hexagonal TiMoMgC (space group No. 186) by DFT-PBEsol → calculated band gap 0.00 eV